First-principles data

1. Au$_2$PtMg$_6$ in Immm: r²SCAN elastic tensor component C$_{44}$ 13.7 GPa, elastic tensor component C$_{55}$ 21.2 GPa, elastic tensor component C$_{66}$ 14.2 GPa
2. Ga$_2$Mn$_3$Tm$_3$Si in P-62m: r²SCAN V$_{zz}$(Mn) -3.00 ×10²¹ V/m², manganese electric field gradient (EFG) asymmetry parameter 0.91, unsigned quadrupole coupling constant (QCC) of Mn 24.0 MHz, highest ν$_{NQR}$(Mn) 6.44 MHz, V$_{zz}$(Ga) 2.66 ×10²¹ V/m², gallium electric field gradient (EFG) asymmetry parameter 0.66